| crystal | case | theory | remark | core-level Zr 3d5/2 binding energy (from the vacuum level of the adsorbate-free surface, calibrated to one measured line) [eV] |
|---|---|---|---|---|
| OH-terminated m-ZrO$_2$(001) (7.5 bridging OH nm⁻²) | surface Zr atom (bonded to 6 O, and to N of the adsorbate; 1.0 Å below the adsorbate-free surface's top heavy atom) beside the adsorbed product of the step O-H* + O-Hf(C5H5)(NMe2)2* → (O)2Hf(C5H5)(NMe2)* + HNMe2 (earlier: HfCp(NMe2)3 binds at O-H and loses NMe2 as HNMe2), coverage 0.93 × 10¹⁴ cm⁻² | r²SCAN ΔSCF on r²SCAN+rVV10 geometries | its lab check passed, but had no case like this; its calibration, in a metal, may not carry over; the product may have lower forms; less sure for a transition metal in a compound | 186.52 |